Simulation summary

## SbGa3Se4TeS (Cm)
r2SCAN+SOC results
conduction-band effective mass: 0.48 mₑ

## RbMgTeI (P3m1)
HSE results
conduction-band effective mass: 0.23 mₑ

## Zn2CdTeO6 (R3)
r²SCAN results
conduction-band effective mass: 0.24 mₑ

## Ag2LiAsTe4 (I-4)
HISS+SOC results
conduction-band effective mass: 0.36 mₑ

## ordered In0.5Al0.5P0.5Sb0.5 (P2221)
HSE results
conduction-band effective mass: 0.13 mₑ

## Cd2Zn4Se4STe (P1)
LDA results
conduction-band effective mass: 0.08 mₑ

## MgAlPSe (R3m)
LDA results
conduction-band effective mass: 0.37 mₑ

## InGa2Al3P6 (P3m1)
GGA-PBEsol results
remark: doubtful
conduction-band effective mass: 0.19 mₑ

## In4Al3As2P5 (R3m)
OFR2 results
conduction-band effective mass: 0.10 mₑ

## HgMn3S2Te2 (Cm)
HISS results
conduction-band effective mass: 0.21 mₑ

## Fr2Rb6Te3Se (Fmm2)
GGA-PBEsol results
conduction-band effective mass: 0.29 mₑ

## CdGaAlSSe3 (P1)
GGA-PBEsol results
conduction-band effective mass: 0.18 mₑ

## Ag2WSe4 (I-42m)
BEEF-vdW results
remark: doubtful: it relaxed to a cell whose proportions differ from the given one's by over 8%
conduction-band effective mass: 1.87 mₑ

## NaBeBi (P63/mmc)
MS2 results
conduction-band effective mass: 0.39 mₑ

## ordered GeS0.25Se0.25Te0.5 (R3m)
HLE17 results
conduction-band effective mass: 0.26 mₑ

## ordered PbZnS1.5Se0.5 (P3m1)
r²SCAN results
conduction-band effective mass: 0.43 mₑ

## BeZn3STe3 (R3m)
PBEsol+U+SOC results
conduction-band effective mass: 0.25 mₑ

## Pb3Hg3S4Se2 (P3m1)
HSE results
conduction-band effective mass: 0.19 mₑ

## HfZrSnSe6 (P312)
mBEEF results
conduction-band effective mass: 0.44 mₑ

## ordered Cs1.5K0.5AuP (Pm)
optB88-vdW results
remark: doubtful
conduction-band effective mass: 0.42 mₑ

## K2BaMoWO8 (R3m)
WC results
remark: doubtful
conduction-band effective mass: 4.29 mₑ

## AlSb3Nb4O16 (P1)
HSE results
remark: doubtful: the cell isn't fully relaxed
conduction-band effective mass: 1.21 mₑ

## ordered Rb0.2Cs0.6K0.2F (Cm)
r²SCAN results
conduction-band effective mass: 0.45 mₑ

## SrLiSF (P4/nmm)
HSE results
conduction-band effective mass: 0.53 mₑ

## Mg2Si2P3Sb (C2)
HSE results
conduction-band effective mass: 0.31 mₑ

## ordered Ga0.5Al0.5BSb2 (Cm)
r²SCAN results
remark: doubtful
conduction-band effective mass: 0.28 mₑ

## LaBiO2I2 (P4mm)
r²SCAN results
conduction-band effective mass: 0.27 mₑ

## ordered Zn0.5Cd0.5Al2O4 (C2/m)
EV93 results
conduction-band effective mass: 0.33 mₑ

## ordered In0.2Al0.8N (R-3m)
r²SCAN results
conduction-band effective mass: 0.54 mₑ

## Ba3Lu2O6 (I4/mmm)
GGA-PBEsol results
conduction-band effective mass: 1.14 mₑ

## CuGa3P2Se2 (P-4m2)
WC results
conduction-band effective mass: 0.07 mₑ

## Zn2HgSbI3 (Pm)
LDA results
remark: doubtful: the gap is so narrow that the bands may be inverted
conduction-band effective mass: 0.08 mₑ